Calculated properties

r²SCAN+rVV10 run on alpha-trisilicon tetranitride, Nb-on-Si substitution (NbSi) (site 2 of 2), 1 of 24 replaced (remark: doubtful: the cell isn't fully relaxed) finished: total spin magnetic moment of the cell = 1 Bohr magnetons, largest local magnetic moment (spin contribution) = 0.467 Bohr magnetons
HSE06 run on LiCu3MnSe4 (P-43m), Cr-on-Mn substitution (CrMn), 1 of 4 replaced finished: total spin magnetic moment of the cell = 11 Bohr magnetons, largest local magnetic moment (spin contribution) = 4.092 Bohr magnetons
r2SCAN run on TlHgInCl6 (P312), neutral Cl interstitial (Cl_i), supercell size: 27 atoms finished: total spin magnetic moment of the cell = 1 Bohr magnetons, largest local magnetic moment (spin contribution) = 0.528 Bohr magnetons
PBEsol run on ordered PbSe0.25Te0.75 (Cmmm), neutral Pb-on-Te antisite (PbTe) (site 2 of 2), supercell size: 32 atoms (remark: doubtful: the moment doesn't fit the electron count, so bands are partly filled on this k-mesh) finished: total spin magnetic moment of the cell = 0.625 Bohr magnetons, largest local magnetic moment (spin contribution) = 0.131 Bohr magnetons
r²SCAN+rVV10 run on SnSb2Te4 (R-3m), Ti substituting for Sb, 1 in 8 finished: total spin magnetic moment of the cell = 1 Bohr magnetons, largest local magnetic moment (spin contribution) = 1.020 Bohr magnetons
r2SCAN run on gallium mononitride (P42/mnm), neutral Ga-site vacancy (VGa), supercell size: 32 atoms finished: total spin magnetic moment of the cell = 3 Bohr magnetons, largest local magnetic moment (spin contribution) = 0.590 Bohr magnetons
r²SCAN+rVV10 run on molybdenum(III) bromide (Pmmn), S-on-Br substitution (SBr) (site 1 of 4), 1 of 24 replaced finished: total spin magnetic moment of the cell = 1 Bohr magnetons, largest local magnetic moment (spin contribution) = 2.025 Bohr magnetons
N12 run on Ge5Si2 (Cm), neutral Ge-site vacancy (VGe) (site 7 of 10), supercell size: 42 atoms (remark: doubtful) finished: total spin magnetic moment of the cell = 0.253 Bohr magnetons, largest local magnetic moment (spin contribution) = 0.049 Bohr magnetons
optPBE-vdW run on orthorhombic germanium(II) sulfide, vanadium-on-Ge substitution, 1 of 16 replaced finished: total spin magnetic moment of the cell = 3 Bohr magnetons, largest local magnetic moment (spin contribution) = 2.448 Bohr magnetons
PBEsol run on AgFeS2O8 (C2/m), Mn-on-Fe substitution (MnFe), 1 of 4 replaced (remark: not the ground state; doubtful: the moment doesn't fit the electron count, so bands are partly filled on this k-mesh) finished: total spin magnetic moment of the cell = 18.76 Bohr magnetons, largest local magnetic moment (spin contribution) = 3.879 Bohr magnetons
r2SCAN run on barium orthovanadate (R-3m), Lu-on-vanadium substitution (Lu_V), 1 of 4 replaced finished: total spin magnetic moment of the cell = 0.000 Bohr magnetons
r²SCAN+rVV10 run on FeCuBi2O6 (R3), neutral Cu-site vacancy (VCu), supercell size: 40 atoms (remark: not the ground state; doubtful) finished: total spin magnetic moment of the cell = 11 Bohr magnetons, largest local magnetic moment (spin contribution) = 3.655 Bohr magnetons
SCAN run on W2CrSe4Te2 (P3m1), neutral Te-on-W antisite (TeW) (site 2 of 2), supercell size: 36 atoms (remark: doubtful: the moment doesn't fit the electron count, so bands are partly filled on this k-mesh) finished: total spin magnetic moment of the cell = 11.53 Bohr magnetons, largest local magnetic moment (spin contribution) = 3.113 Bohr magnetons
r²SCAN+D3(BJ) run on orthorhombic silicon(IV) sulfide, vanadium-on-Si substitution, 1 of 12 replaced finished: total spin magnetic moment of the cell = 1 Bohr magnetons, largest local magnetic moment (spin contribution) = 0.983 Bohr magnetons
PBEsol run on double perovskite barium lutetium tantalate, Mo-on-Ta substitution (MoTa), 1 of 4 replaced finished: total spin magnetic moment of the cell = 1 Bohr magnetons, largest local magnetic moment (spin contribution) = 0.520 Bohr magnetons
r2SCAN run on LaNi2O4 (I41/a), neutral La-site vacancy (VLa), supercell size: 28 atoms finished: total spin magnetic moment of the cell = 7 Bohr magnetons, largest local magnetic moment (spin contribution) = 0.709 Bohr magnetons